Computed values

ZrCuF6 (space group #2)
functional: DFT (r2SCAN)
remark: the magnetic order is undecided
maximum local moment m_max: 0.81 μ_B
saturation magnetisation μ_0M_s: 0.10 T
lowest energy among non-FM spin configurations, referenced to FM: 0.0 meV per magnetic atom

Ni2EuSi2 (space group #139)
functional: DFT (r2SCAN)
density: 6.95 g/cm3
cohesive energy: 4.85 eV per atom
density of states at the Fermi level: 0.87 per eV per atom

MnNi4Al (space group Cmcm), transition: Curie
functional: PBE linear response, mean field
linear-response mean-field estimate of the Curie point: 718 K

Cs3NiO4 (space group #1)
functional: r2SCAN+U
cell volume per atom: 23.6 Å^3/atom

Pb2CsBr2Cl3 (space group #15)
functional: DFT (PBE)
cell volume per atom: 34.3 Å^3/atom

CoTiVS4 (space group P-1)
functional: DFT (r2SCAN)
cell volume per atom: 16.4 Å^3/atom

alpha-Sr3P2O8 (space group #166)
functional: hybrid DFT (HSE06)
computed smallest direct gap: 7.70 eV

Cu2BaS2 (space group #139)
functional: HSEsol
computed smallest direct gap: 1.31 eV
density: 5.87 g/cm3
observed: Cu2BaS2 (α, Pnma): band gap = 2.3 eV

S2Br4O3 (space group #2)
functional: r2SCAN+D4
magnetic moment: 0.00 μB per atom

IrBaH7 (space group #44)
functional: DFT (r2SCAN)
density: 5.19 g/cm3
cohesive energy: 3.27 eV per atom

NiCoFeGe (space group #216)
functional: DFT (r2SCAN)
maximum local moment m_max: 3.05 μ_B
saturation magnetisation μ_0M_s: 0.00 T
modulus of the electron spin polarization P(EF): 0.0 %
lowest energy among non-FM spin configurations, referenced to FM: -10 meV per magnetic atom

Cs3As (space group P63/mmc)
functional: DFT (r2SCAN)
formation energy per atom: -0.41 eV per atom